First-principles data

[r2SCAN+rVV10] Cu₃Au(111)/C-terminated tungsten carbide-type WC(0001): interfacial work of separation = 3.62 J/m2, work of adhesion (limited to the metal's work of cohesion) = 3.26 J/m2, wetting angle θ = 0 deg, film–substrate separation = 1.57 Å
[r2SCAN+rVV10] TiN(100) covered by RuAl(100), lattice match 2: interfacial work of separation = 3.62 J/m2, minimum interfacial distance = 2.17 Å, work function of RuAl minus that of TiN = 1.56 eV